First-principles data

* cubic zirconium oxysulfide, wavelength: 155: HSE06 with independent particles optical absorption coefficient at 155 nm (HSE06 bands) 138.93 per μm, electronic dielectric constant ε$_{∞}$ (HSE06, IPA) 6.31, Abbe number ν$_{d}$ calculated with HSE06 bands 18.7